DFT results

With LDA, we obtain for ordered Ta<sub>1.5</sub>Nb<sub>0.5</sub>Rh<sub>2</sub>In (Amm2) (remark: doubtful: it includes the strain energy of another functional's geometry) an enthalpy of mixing ΔH<sub>mix</sub> from the I4/mmm end members Ta<sub>2</sub>Rh<sub>2</sub>In and Nb<sub>2</sub>Rh<sub>2</sub>In of 1.911 meV per atom.